Compound, Symmetry, Method, Remark, Result
Y3SbS2, Immm, DFT-PBEsol, without LO-TO splitting, highest Γ-point phonon frequency 281 1/cm
LiAgGa2Se4, I-4, DFT-PBEsol, doubtful, ⟨ε∞⟩ 7.509; mean long-wavelength refractive index 2.740